Computed values

1. hydroxylated monoclinic HfO2(-111), with 2.3 terminal OH and 2.3 bridging OH per nm², surface O atom (bonded to H and Hf, and to Hf of the adsorbate; 0.1 Å above the adsorbate-free surface's top heavy atom) beside the adsorbed product of the step O-H* + HfBr4 → O-HfBr3* + HBr, coverage 0.76 per nm²: HSE06 ΔSCF on r²SCAN+rVV10 geometries (remark: its lab check passed, but had no case like this; the product may have lower forms) core-level O 1s binding energy (from the vacuum level of the adsorbate-free surface, calibrated to one measured line) 537.16 eV, core-level O 1s binding-energy shift (relative to the substrate's own line) 1.97 eV
2. Si(100)-(2×1) with one OH and one H coadsorbed on each dimer in a non-alternating arrangement along the row, O atom (in a molecule with no bond to the surface; bonded to C; accepting an H bond from O) of intact adsorbed acetic acid, coverage 0.85 per nm²: PBEsol ΔSCF on r²SCAN+rVV10 geometries (remark: at best metastable, as a reacted form is lower) core-level O 1s binding energy (from the vacuum level of the adsorbate-free surface, calibrated to one measured line) 536.65 eV
3. amorphous SiO2 with 4.1 OH per nm², surface O atom (bonded to H and Si, and to Zr of the adsorbate; donating an H bond to O; 1.3 Å below the adsorbate-free surface's top heavy atom; one of 2 alike) beside intact adsorbed ZrCl4, coverage 0.69 per nm²: r²SCAN ΔSCF on r²SCAN+rVV10 geometries (remark: its lab check passed, but had no case like this; one small patch, and a learned potential made the glass; the surface is metastable, as it has a lower form) core-level O 1s binding energy (from the vacuum level of the adsorbate-free surface, calibrated to one measured line) 538.95 eV, core-level O 1s binding-energy shift (relative to the substrate's own line) 0.75 eV, initial-state part of the O 1s shift (relative to the substrate's own line) 0.75 eV, final-state (screening) part of the O 1s shift (relative to the substrate's own line) 0.00 eV
4. Al₂O₃(0001) (α phase, clean surface), surface O atom (bonded to H and 3 Al; 0.1 Å below the adsorbate-free surface's top heavy atom) beside reacted H2S (split into SH (on Al) and H (on O)), coverage 0.73 per nm²: HSE06 ΔSCF on r²SCAN+rVV10 geometries (remark: its lab check passed, but had no case like this; other products may be lower) core-level O 1s binding energy (from the vacuum level of the adsorbate-free surface, calibrated to one measured line) 537.75 eV, core-level O 1s binding-energy shift (relative to the substrate's own line) 2.51 eV
5. bare NiAl(110), O atom (bonded to C; one of 2 alike) of intact adsorbed CoCp(CO)2, coverage 1.08 per nm²: RPBE ΔSCF on r²SCAN+rVV10 geometries (remark: its lab check passed, but had no case like this) core-level O 1s binding energy (from the Fermi level, calibrated to one measured line) 531.26 eV
6. Ru(0001)-(1×1)-H with H in all fcc hollows, O atom (bonded to 2 O, and to Ru of the surface) of intact adsorbed O3, coverage 0.99 per nm²: r²SCAN ΔSCF on r²SCAN+rVV10 geometries (remark: at best metastable, as a reacted form is lower; a bond of the surface opens) core-level O 1s binding energy (from the Fermi level, calibrated to one measured line) 533.05 eV
7. bare amorphous InGaZnO4, surface O atom (bonded to Zn, and to Ta of the adsorbate; 0.3 Å below the adsorbate-free surface's top heavy atom) beside the adsorbed product of the step Ta(NMe2)5 → Ta(NMe2)4* + NMe2*, coverage 0.86 per nm²: r²SCAN ΔSCF on r²SCAN+rVV10 geometries (remark: its lab check passed, but had no case like this; one small patch, and a learned potential made the glass; the product may have lower forms) core-level O 1s binding energy (from the vacuum level of the adsorbate-free surface, calibrated to one measured line) 535.70 eV, core-level O 1s binding-energy shift (relative to the substrate's own line) -0.33 eV, initial-state part of the O 1s shift (relative to the substrate's own line) -0.18 eV, final-state (screening) part of the O 1s shift (relative to the substrate's own line) -0.15 eV
8. fluorinated wurtzite ZnO(0001), with 5.6 bridging F per nm², surface O atom (bonded to 4 Zn; 1.7 Å below the surface's top heavy atom; one of 6 alike): HSE06 ΔSCF on r²SCAN+rVV10 geometries (remark: its lab check passed, but had no case like this; the slab has an unscreened polarization field) core-level O 1s binding energy (from the vacuum level, calibrated to one measured line) 535.91 eV